Compound & Space group & Case & expt. & Functional & Remark & Result \\
\hline
Ta6Co16Si7 (tantalum cobalt silicide) & Fm-3m & (110)-oriented surface & - & r2SCAN meta-GGA & - & surface energy 2.6 J/m² \\
Ti-Tc-Cd compound Ti3Tc2Cd & P4/mmm & - & - & r2SCAN meta-GGA & - & magnetic moment 0.0 μB per atom \\
Ti6Al2Sn2N3 & R-3m & (0001) surface & - & r2SCAN meta-GGA & - & surface energy 0.2 J/m² \\
ordered BaMg0.5Hg0.5PF & P-4m2 & - & - & HSE06 hybrid DFT & - & calculated least direct gap 1.67 eV \\
Pr8O7Br8 & P-4m2 & - & - & HSE06 hybrid DFT & 4f levels left out & calculated band gap with spin-orbit coupling 1.89 eV \\
WCoB & Pnma & interstitial H & - & r2SCAN meta-GGA & - & binding energy of one added H atom -0.98 eV; volume that one added H atom takes up 2.2 Å³; change of the cell's net moment with one H atom added 0.00 μB \\
Na2La2AgB3O9 & Ima2 & - & - & r2SCAN meta-GGA & - & bulk modulus 85 GPa \\
α-CuV2O6 & P-1 & (010) surface & - & r²SCAN+U+rVV10 & - & surface energy 0.8 J/m² \\
CsK2Sc9Te12 (cesium potassium scandium telluride) & C2/m & - & - & r²SCAN+rVV10 & - & bulk modulus 47 GPa \\
K24AgBi7Cl48 & P-1 & - & - & HSEsol & - & magnetic moment 0.0 μB per atom \\
Zr3N4 & I4/mmm & - & Zr3N4 (phase not stated): density 5.9 g/cm³ & r2SCAN meta-GGA & - & density 5.96 g/cm³; cohesive energy 6.75 eV/atom; states at Fermi level 0.191 per eV per atom \\
CeThO4 (cerium thorium oxide) & Cmmm & - & - & HSE06 hybrid DFT & - & calculated band gap 3.9 eV \\
BaSr2La3Te6 & P-4m2 & - & - & r²SCAN+rVV10 & - & formation energy -1.9 eV per atom \\
SrCu2SiSe4 & I-42m & - & - & r2SCAN meta-GGA & - & shear modulus 17 GPa; Young's modulus 47 GPa \\
Cs2NdScTe4 (cesium neodymium scandium telluride) & Pmma & - & - & HSE06 hybrid DFT & 4f levels left out & calculated band gap 1.8 eV \\
GdGe26Si26P & R3m & - & - & r2SCAN meta-GGA & - & density 3.99 g/cm³; energy above competing phases 97 meV/atom; cohesive energy 4.22 eV/atom \\
chalcopyrite zinc silicon nitride & - & - & - & r²SCAN+rVV10 & - & calculated least direct gap 3.92 eV \\
Cs2Mg15H32 (cesium magnesium hydride) & C2/m & - & - & HSE06 hybrid DFT & - & calculated least direct gap 4.07 eV \\
Ge3P2Se3(21-31) slab & R3m & - & - & r²SCAN+D4 & - & surface energy 0.3 J/m² \\
Ba2CuO5P & Pbcm & - & - & r2SCAN meta-GGA & - & calculated band gap 1.9 eV \\
CuGe12Si16P3 & P1 & - & - & r2SCAN meta-GGA & - & formation energy 0.0 eV per atom \\
SrLaGaSnO6 & P21 & - & - & r2SCAN meta-GGA & - & bulk modulus 171 GPa \\
BaMg2Si2 (barium magnesium silicide) & I4/mmm & - & - & r2SCAN meta-GGA & - & shear modulus 45 GPa; Young's modulus 106 GPa \\
LuB2C2 & P4/mbm & (102) surface & - & r2SCAN meta-GGA & - & surface energy 1.9 J/m² \\